{"formula": "CH3CHI adsorbed on the (0001) face of ruthenium with an existing adlayer of 2.5 acac/nm²", "case": "1.59 nm² cell, acac: acetylacetonate", "xc": "rev-vdW-DF2", "remark": "this method missed its lab check on clean surfaces; the clean surface's cell may differ in width", "adsorption energy difference from the bare surface (positive if weaker) [eV]": -0.68}